{"compound": "SnMgCa", "space_group": "P4/nmm", "system": "bismuth-on-tin substitution, 1 of 8 replaced", "method": "PET-OMat-S (machine-learned potential)", "substitution energy [eV]": 0.1}
{"compound": "Pt2Ag3", "space_group": "P2/m", "system": "neutral Pt vacancy (next to 10 Ag and 2 Pt), 40-atom cell", "method": "PBEsol", "density of states within about 0.4 eV of the Fermi level [states/eV per atom]": 0.487}
{"compound": "Ag2CaGeSi", "space_group": "I4mm", "system": "(100) face, 6.4 Å slab", "method": "HSE03", "work function [eV]": 4.0}
{"compound": "Zn7MgO8", "space_group": "Cm", "system": "neutral missing zinc atom (site 5 of 7), 32-atom supercell, referenced to the pure elements", "method": "mBEEF", "remark": "doubtful: it includes the strain energy of another functional's geometry", "defect formation energy [eV]": 5.7}
{"compound": "GaRh2V", "space_group": "P4/mmm", "system": "gold-on-rhodium substitution, 1 of 16 replaced", "method": "PBEsol", "density of states within about 0.4 eV of the Fermi level [states/eV per atom]": 0.632}
{"compound": "ZnNbF6", "space_group": "P312", "system": "(11-20) surface, 12.5 Å film", "method": "r2SCAN", "mean distance to the nearest neighbour [Å]": 1.940, "distance between the film's outermost nuclei [Å]": 13.12, "shortest distance between two atoms [Å]": 1.779}
{"compound": "SnRhSr", "space_group": "P4/nmm", "system": "(100) face, 13.4 Å slab", "method": "r2SCAN", "density of states within about 0.2 eV of the Fermi level [states/eV per atom]": 0.599}
{"compound": "GaNbF6", "system": "(001) slab, ≈13-Å-thick layer with the outermost F substituted by Cl, indices in the ordered crystal's lattice basis", "method": "PBEsol", "ionization energy [eV]": 7.2}
{"compound": "PtSnGe", "space_group": "F-43m", "method": "optB88-vdW", "elastic constant C44 [GPa]": 7.90, "Poisson's ratio (Hill average)": 0.431, "longitudinal speed of sound in a polycrystal [km/s]": 3.299, "transverse speed of sound in a polycrystal [km/s]": 1.151, "elastic Debye temperature [K]": 139.0}
{"compound": "ZnAs2", "space_group": "P43212", "system": "(001) face, 4.8 Å slab", "method": "HSE06", "ionization energy [eV]": 5.2}
{"compound": "Ni2PtPdSi4", "space_group": "Pm", "method": "r2SCAN", "volume [Å³/atom]": 13}
{"compound": "Al8Ir2W", "space_group": "Immm", "system": "(001) face, 5.5 Å slab", "method": "r2SCAN+SOC", "remark": "doubtful: it includes the strain energy of another functional's geometry", "surface energy [J/m2]": 2.0}